Simulation summary

Si$_2$N$_2$O with an amorphous structure, reaction Si-O + H2 → Si-H + H-O of one molecule with one Si-O bond, state: TS, site: one bond picked for low E$_{TS}$, r = 1.63 Å, attacked Si coordination: 3 O + 1 N, leaving O coordination: 2 Si at 120° to the bond / r2SCAN+rVV10 (remark: a learned potential made the glass; the attacked bond doesn't fully break) / partial-Hessian imaginary frequency (remaining host atoms fixed): 1219 cm⁻¹ / d(Si–O) between the attacked and leaving atoms: 1.80 Å / Si(attacked)–H(attacking, from the molecule) distance: 1.71 Å / r(attacking H···transferred H): 1.00 Å / distance between the leaving O and the transferred H: 1.25 Å
SiCO glass without hydrogen (carbon content 9 at.%, represented by Si$_{42}$C$_{10}$O$_{64}$), reaction Si-C + HF → Si-F + H-C of one molecule with one Si-C bond, at one 2.05 Å bond picked for a low transition state, with the attacked Si bonded to 2 O and 2 C, and the leaving C to 4 Si at angles of 100°, 101° and 113° to the bond, at the transition state / r2SCAN+rVV10 (remark: the glass is a bond-switching model) / partial-Hessian imaginary frequency (remaining host atoms fixed): 362 cm⁻¹ / d(Si–C) between the attacked and leaving atoms: 2.55 Å / distance from the molecule-derived F to the attacked Si site: 2.02 Å / separation between the incoming molecule's F and the transferred H: 1.00 Å / distance between the leaving C and the transferred H: 1.79 Å
amorphous Si$_{52}$N$_{56}$H$_{16}$ (a model of Si-rich SiN:H at 13 at.% H concentration), reaction Si-N + H2O → Si-OH + H-N of one molecule with one Si-N bond, at one 1.75 Å bond picked for a low transition state, with the attacked Si bonded to 3 N and 1 Si, and the leaving N to 1 H and 2 Si at angles of 109° and 123° to the bond, at the transition state / r2SCAN+rVV10 (remark: the glass is a bond-switching model; the attacked bond doesn't fully break) / partial-Hessian imaginary frequency (remaining host atoms fixed): 1127 cm⁻¹ / d(Si–N) between the attacked and leaving atoms: 1.95 Å / distance from the molecule-derived O to the attacked Si site: 1.85 Å / separation between the incoming molecule's O and the transferred H: 1.18 Å / distance between the leaving N and the transferred H: 1.35 Å
hydrogenated amorphous silicon nitride (a-SiN:H, 20 at.% H, Si$_{44}$N$_{62}$H$_{26}$ supercell), reaction Si-H + H2O → Si-OH + H2 of one molecule with one Si-H bond, at one 1.48 Å bond picked as typical, with the attacked Si bonded to H at 1.48, N at 1.74, N at 1.75 and N at 1.78 Å, and the leaving H to 1 Si, at the transition state / r2SCAN+rVV10 (remark: the glass is a bond-switching model) / partial-Hessian imaginary frequency (remaining host atoms fixed): 1078 cm⁻¹ / d(Si–H) between the attacked and leaving atoms: 1.71 Å / distance from the molecule-derived O to the attacked Si site: 1.87 Å / separation between the incoming molecule's O and the transferred H: 1.24 Å / distance of the transferred hydrogen atom from the leaving hydrogen atom: 0.98 Å
Si$_3$N$_4$ with an amorphous structure, reaction Si-N + H2 → Si-H + H-N of one molecule with one Si-N bond, at one 1.66 Å bond picked for a low transition state and for a low product, with the attacked Si bonded to 4 N, and the leaving N to 2 Si at an angle of 113° to the bond, at the transition state / r2SCAN+rVV10 (remark: a learned potential made the glass; the attacked bond doesn't fully break) / partial-Hessian imaginary frequency (remaining host atoms fixed): 293 cm⁻¹ / d(Si–N) between the attacked and leaving atoms: 1.70 Å / Si(attacked)–H(attacking, from the molecule) distance: 2.19 Å / r(attacking H···transferred H): 0.87 Å / distance between the leaving N and the transferred H: 1.41 Å
a-SiC:H with 42 at.% H (modeled as Si$_{40}$C$_{44}$H$_{60}$), reaction Si-H + HF → Si-F + H2 of one molecule with one Si-H bond, at one 1.49 Å bond picked for a low transition state, with the attacked Si bonded to H at 1.49, C at 1.86, C at 1.90 and C at 1.92 Å, and the leaving H to 1 Si, at the transition state / r2SCAN+rVV10 (remark: the glass is a bond-switching model) / partial-Hessian imaginary frequency (remaining host atoms fixed): 721 cm⁻¹ / d(Si–H) between the attacked and leaving atoms: 1.72 Å / distance from the molecule-derived F to the attacked Si site: 2.11 Å / separation between the incoming molecule's F and the transferred H: 1.30 Å / distance of the transferred hydrogen atom from the leaving hydrogen atom: 0.90 Å
hydrogenated amorphous silicon carbonitride (SiCN:H) with 39% H (modelled as Si36N22C28H54), reaction Si-CH3 + H2S → Si-SH + CH4 of one molecule with one Si-CH3 bond, at one 1.87 Å bond picked as typical, with the attacked Si bonded to 1 H and 3 C, and the leaving C to 3 H and 1 Si at angles of 105°, 113° and 114° to the bond, at the transition state / r2SCAN+rVV10 (remark: the glass is a bond-switching model; the highest of 2 saddles) / partial-Hessian imaginary frequency (remaining host atoms fixed): 29 cm⁻¹ / d(Si–C) between the attacked and leaving atoms: 2.47 Å / distance from the molecule-derived S to the attacked Si site: 3.86 Å / separation between the incoming molecule's S and the transferred H: 2.33 Å / distance between the leaving C and the transferred H: 1.13 Å
amorphous Si$_{28}$B$_6$P$_4$O$_{75}$ (BPSG, 3 B : 2 P : 14 Si), reaction Si-O + HF → Si-F + H-O of one molecule with one Si-O bond, saddle-point geometry for one typical bond, originally r(Si–O) = 1.61 Å, θ(Si–O–Si) = 150°, CN(attacked Si) = 4 O, CN(leaving O) = 2 Si / r2SCAN+rVV10 (remark: the glass is a bond-switching model) / partial-Hessian imaginary frequency (remaining host atoms fixed): 347 cm⁻¹ / d(Si–O) between the attacked and leaving atoms: 1.77 Å / distance from the molecule-derived F to the attacked Si site: 1.93 Å / separation between the incoming molecule's F and the transferred H: 1.30 Å / distance between the leaving O and the transferred H: 1.10 Å
Si$_{30}$C$_{10}$O$_{55}$H$_{30}$ model of organosilicate glass (SiCOH) with a methyl-to-silicon ratio of 1:3, reaction Si-CH3 + HCl → Si-Cl + CH4 of one molecule with one Si-CH3 bond, one bond picked for low TS energy, initial length 1.84 Å, attacked Si coordination: 3 O + 1 C, leaving C coordination: 3 H + 1 Si (111°, 111°, 111° to the bond), values at the TS / r2SCAN+rVV10 (remark: the glass is a bond-switching model) / partial-Hessian imaginary frequency (remaining host atoms fixed): 256 cm⁻¹ / d(Si–C) between the attacked and leaving atoms: 2.24 Å / distance from the molecule-derived Cl to the attacked Si site: 2.72 Å / separation between the incoming molecule's Cl and the transferred H: 1.89 Å / distance between the leaving C and the transferred H: 1.20 Å
amorphous SiO2, reaction Si-O + HBr → Si-Br + H-O of one molecule with one Si-O bond, at one 1.6 Å bond picked as typical, with the attacked Si bonded to 4 O, and the leaving O to 2 Si at an angle of 165° to the bond, at the transition state / r2SCAN+rVV10 (remark: a learned potential made the glass; the attacked bond doesn't fully break) / partial-Hessian imaginary frequency (remaining host atoms fixed): 263 cm⁻¹ / d(Si–O) between the attacked and leaving atoms: 1.84 Å / distance from the molecule-derived Br to the attacked Si site: 2.62 Å / separation between the incoming molecule's Br and the transferred H: 2.83 Å / distance between the leaving O and the transferred H: 0.98 Å
SiOCN (amorphous, 11 at% H, model formula Si$_{40}$O$_{40}$N$_{18}$C$_{10}$H$_{14}$), reaction Si-C + HF → Si-F + H-C of one molecule with one Si-C bond, at one 1.98 Å bond picked for a low product, with the attacked Si bonded to 3 O and 1 C, and the leaving C to 2 H and 2 Si at angles of 101°, 102° and 140° to the bond, at the transition state / r2SCAN+rVV10 (remark: the glass is a bond-switching model) / partial-Hessian imaginary frequency (remaining host atoms fixed): 243 cm⁻¹ / d(Si–C) between the attacked and leaving atoms: 2.17 Å / distance from the molecule-derived F to the attacked Si site: 2.17 Å / separation between the incoming molecule's F and the transferred H: 1.07 Å / distance between the leaving C and the transferred H: 1.46 Å
Y$_2$Si$_2$O$_7$ with an amorphous structure, reaction Y-O + H2O → Y-OH + H-O of one molecule with one Y-O bond, at one 2.26 Å bond picked for a low product, with the attacked Y bonded to 8 O, and the leaving O to 1 Si and 2 Y at angles of 98° and 141° to the bond, at the transition state / r2SCAN+rVV10 (remark: a learned potential made the glass; other bonds change too; the attacked bond doesn't fully break; a higher saddle may lie on the way) / partial-Hessian imaginary frequency (remaining host atoms fixed): 378 cm⁻¹ / d(Y–O) between the attacked and leaving atoms: 2.86 Å / distance from the molecule-derived O to the attacked Y site: 2.39 Å / separation between the incoming molecule's O and the transferred H: 1.19 Å / distance between the leaving O and the transferred H: 1.26 Å
organosilicate glass (SiCOH) with two methyl groups to three Si (modelled as Si27C18O45H54), reaction Si-CH3 + H2S → Si-SH + CH4 of one molecule with one Si-CH3 bond, at one 1.83 Å bond picked as typical, with the attacked Si bonded to 3 O and 1 C, and the leaving C to 3 H and 1 Si at angles of 109°, 110° and 113° to the bond, at the transition state / r2SCAN+rVV10 (remark: the glass is a bond-switching model; other bonds change too) / partial-Hessian imaginary frequency (remaining host atoms fixed): 669 cm⁻¹ / d(Si–C) between the attacked and leaving atoms: 2.12 Å / distance from the molecule-derived S to the attacked Si site: 2.50 Å / separation between the incoming molecule's S and the transferred H: 1.83 Å / distance between the leaving C and the transferred H: 1.28 Å
FSG (SiOF) with 7 at.% F (modeled as Si$_{36}$F$_8$O$_{68}$), reaction Si-F + H2O → Si-OH + HF of one molecule with one Si-F bond, at one 1.58 Å bond picked for a low product, with the attacked Si bonded to 1 F and 3 O, and the leaving F to 1 Si, at the transition state / r2SCAN+rVV10 (remark: the glass is a bond-switching model) / partial-Hessian imaginary frequency (remaining host atoms fixed): 531 cm⁻¹ / d(Si–F) between the attacked and leaving atoms: 2.01 Å / distance from the molecule-derived O to the attacked Si site: 1.76 Å / separation between the incoming molecule's O and the transferred H: 1.15 Å / distance between the leaving F and the transferred H: 1.22 Å
HfSiO$_4$ with an amorphous structure, reaction Hf-O + HCl → Hf-Cl + H-O of one molecule with one Hf-O bond, at one 2.11 Å bond picked as typical, with the attacked Hf bonded to 6 O, and the leaving O to 1 Si and 2 Hf at angles of 92° and 135° to the bond, at the transition state / r2SCAN+rVV10 (remark: a learned potential made the glass; the attacked bond doesn't fully break) / partial-Hessian imaginary frequency (remaining host atoms fixed): 149 cm⁻¹ / d(Hf–O) between the attacked and leaving atoms: 2.14 Å / distance from the molecule-derived Cl to the attacked Hf site: 3.00 Å / separation between the incoming molecule's Cl and the transferred H: 1.28 Å / distance between the leaving O and the transferred H: 1.96 Å
methyl-terminated OSG (SiCOH) with Me/Si = 1.0 (Si$_{22}$C$_{22}$O$_{33}$H$_{66}$ cell), reaction Si-CH3 + H2O → Si-OH + CH4 of one molecule with one Si-CH3 bond, one bond picked for low TS energy, initial length 1.84 Å, attacked Si coordination: 3 O + 1 C, leaving C coordination: 3 H + 1 Si (111°, 111°, 112° to the bond), values at the TS / r2SCAN+rVV10 (remark: the glass is a bond-switching model) / partial-Hessian imaginary frequency (remaining host atoms fixed): 1127 cm⁻¹ / d(Si–C) between the attacked and leaving atoms: 2.23 Å / distance from the molecule-derived O to the attacked Si site: 1.76 Å / separation between the incoming molecule's O and the transferred H: 1.11 Å / distance between the leaving C and the transferred H: 1.51 Å
amorphous HfO2, reaction Hf-O + H2O → Hf-OH + H-O of one molecule with one Hf-O bond, at one 1.92 Å bond picked for a low transition state and for a low product, with the attacked Hf bonded to 7 O, and the leaving O to 2 Hf at an angle of 113° to the bond, at the transition state / r2SCAN+rVV10 (remark: a learned potential made the glass; other bonds change too; the attacked bond doesn't fully break) / partial-Hessian imaginary frequency (remaining host atoms fixed): 497 cm⁻¹ / d(Hf–O) between the attacked and leaving atoms: 2.02 Å / distance from the molecule-derived O to the attacked Hf site: 2.58 Å / separation between the incoming molecule's O and the transferred H: 1.20 Å / distance between the leaving O and the transferred H: 1.20 Å
Al$_2$O$_3$ with an amorphous structure, reaction Al-O + HF → Al-F + H-O of one molecule with one Al-O bond, saddle-point configuration, one Al–O bond (1.85 Å) picked for low saddle-point energy, attacked Al bound to 5 O, leaving O shared by 3 Al, angles of 92° and 145° with this bond / r2SCAN+rVV10 (remark: a learned potential made the glass; the attacked bond doesn't fully break) / partial-Hessian imaginary frequency (remaining host atoms fixed): 30 cm⁻¹ / d(Al–O) between the attacked and leaving atoms: 2.06 Å / distance from the molecule-derived F to the attacked Al site: 2.44 Å / separation between the incoming molecule's F and the transferred H: 1.21 Å / distance between the leaving O and the transferred H: 1.14 Å
SiBCN (amorphous, 8 at% H, model formula Si$_{28}$B$_{24}$N$_{54}$C$_8$H$_{10}$), reaction B-C + H2 → B-H + H-C of one molecule with one B-C bond, at one 1.72 Å bond picked for a low transition state, with the attacked B bonded to 1 N and 2 C, and the leaving C to 4 B at angles of 87°, 109° and 119° to the bond, at the transition state / r2SCAN+rVV10 (remark: the glass is a bond-switching model; other bonds change too) / partial-Hessian imaginary frequency (remaining host atoms fixed): 718 cm⁻¹ / d(B–C) between the attacked and leaving atoms: 2.13 Å / B(attacked)–H(attacking, from the molecule) distance: 1.32 Å / r(attacking H···transferred H): 0.95 Å / distance between the leaving C and the transferred H: 1.71 Å
phosphosilicate glass (PSG) with P:Si = 1:8 (Si$_{32}$P$_4$O$_{74}$ model), reaction Si-O + H2 → Si-H + H-O of one molecule with one Si-O bond, saddle-point geometry for one typical bond, originally r(Si–O) = 1.63 Å, θ(Si–O–Si) = 130°, CN(attacked Si) = 4 O, CN(leaving O) = 2 Si / r2SCAN+rVV10 (remark: the glass is a bond-switching model) / partial-Hessian imaginary frequency (remaining host atoms fixed): 1103 cm⁻¹ / d(Si–O) between the attacked and leaving atoms: 1.89 Å / Si(attacked)–H(attacking, from the molecule) distance: 1.68 Å / r(attacking H···transferred H): 1.03 Å / distance between the leaving O and the transferred H: 1.19 Å
Al$_2$SiO$_5$ with an amorphous structure, reaction Si-O + NH3 → Si-NH2 + H-O of one molecule with one Si-O bond, at the TS of one bond taken as typical, 1.57 Å long, attacked Si 4-fold coordinated by O, leaving O attached to 1 Si and 1 Al at 162° from the bond / r2SCAN+rVV10 (remark: a learned potential made the glass; other bonds change too; the attacked bond doesn't fully break) / partial-Hessian imaginary frequency (remaining host atoms fixed): 241 cm⁻¹ / d(Si–O) between the attacked and leaving atoms: 1.77 Å / distance from the molecule-derived N to the attacked Si site: 1.84 Å / separation between the incoming molecule's N and the transferred H: 1.53 Å / distance between the leaving O and the transferred H: 1.06 Å
hydrogenated amorphous silicon carbonitride (SiCN:H) with 21% H (modelled as Si46N32C26H28), reaction Si-C + HF → Si-F + H-C of one molecule with one Si-C bond, at one 1.91 Å bond picked for a low product, with the attacked Si bonded to 2 N and 2 C, and the leaving C to 1 H and 3 Si at angles of 84°, 114° and 122° to the bond, at the transition state / r2SCAN+rVV10 (remark: the glass is a bond-switching model) / partial-Hessian imaginary frequency (remaining host atoms fixed): 483 cm⁻¹ / d(Si–C) between the attacked and leaving atoms: 2.13 Å / distance from the molecule-derived F to the attacked Si site: 2.20 Å / separation between the incoming molecule's F and the transferred H: 1.14 Å / distance between the leaving C and the transferred H: 1.36 Å
amorphous Na2Si2O5, reaction Si-O + H2O → Si-OH + H-O of one molecule with one Si-O bond, at one 1.57 Å bond picked for a low transition state, with the attacked Si bonded to 4 O, and the leaving O to 1 Si and 3 Na at angles of 92°, 100° and 147° to the bond, at the transition state / r2SCAN+rVV10 (remark: a learned potential made the glass; other bonds change too; the attacked bond doesn't fully break) / partial-Hessian imaginary frequency (remaining host atoms fixed): 899 cm⁻¹ / d(Si–O) between the attacked and leaving atoms: 1.66 Å / distance from the molecule-derived O to the attacked Si site: 2.02 Å / separation between the incoming molecule's O and the transferred H: 1.25 Å / distance between the leaving O and the transferred H: 1.20 Å
HfAl$_2$O$_5$ with an amorphous structure, reaction Al-O + NH3 → Al-NH2 + H-O of one molecule with one Al-O bond, at the TS geometry, for one 1.82 Å bond chosen as representative, with 5 O around the Al under attack and 3 Al around the leaving O, at 98° and 132° to the bond / r2SCAN+rVV10 (remark: a learned potential made the glass; other bonds change too; the attacked bond doesn't fully break) / partial-Hessian imaginary frequency (remaining host atoms fixed): 257 cm⁻¹ / d(Al–O) between the attacked and leaving atoms: 1.98 Å / distance from the molecule-derived N to the attacked Al site: 2.16 Å / separation between the incoming molecule's N and the transferred H: 1.22 Å / distance between the leaving O and the transferred H: 1.21 Å
amorphous Si$_{40}$O$_{70}$ cell representing SiOₓ at x = 1.75, reaction Si-Si + H2O → Si-OH + H-Si of one molecule with one Si-Si bond, at one 2.32 Å bond picked for a low transition state and as typical, with the attacked Si bonded to 3 O and 1 Si, and the leaving Si to 3 O and 1 Si at angles of 103°, 111° and 119° to the bond, at the transition state / r2SCAN+rVV10 (remark: the glass is a bond-switching model; other bonds change too) / partial-Hessian imaginary frequency (remaining host atoms fixed): 1131 cm⁻¹ / Si(attacked)–Si(leaving) distance: 2.64 Å / distance from the molecule-derived O to the attacked Si site: 1.84 Å / separation between the incoming molecule's O and the transferred H: 1.31 Å / distance between the leaving Si and the transferred H: 1.72 Å
amorphous sp²-BN, reaction B-N + H2 → B-H + H-N of one molecule with one B-N bond, at the TS geometry, for one 1.45 Å bond chosen as representative, with 3 N around the B under attack and 3 B around the leaving N, at 116° and 130° to the bond / r2SCAN+rVV10 (remark: the glass is a bond-switching model; the attacked bond doesn't fully break) / partial-Hessian imaginary frequency (remaining host atoms fixed): 1253 cm⁻¹ / d(B–N) between the attacked and leaving atoms: 1.59 Å / B(attacked)–H(attacking, from the molecule) distance: 1.32 Å / r(attacking H···transferred H): 1.02 Å / distance between the leaving N and the transferred H: 1.35 Å
ZrSiO$_4$ with an amorphous structure, reaction Zr-O + H2O → Zr-OH + H-O of one molecule with one Zr-O bond, saddle-point configuration, one Zr–O bond (2.09 Å) picked for low saddle-point energy, attacked Zr bound to 5 O, leaving O shared by 3 Zr, angles of 98° and 149° with this bond / r2SCAN+rVV10 (remark: a learned potential made the glass; other bonds change too; the attacked bond doesn't fully break) / partial-Hessian imaginary frequency (remaining host atoms fixed): 796 cm⁻¹ / d(Zr–O) between the attacked and leaving atoms: 2.24 Å / distance from the molecule-derived O to the attacked Zr site: 2.48 Å / separation between the incoming molecule's O and the transferred H: 1.19 Å / distance between the leaving O and the transferred H: 1.28 Å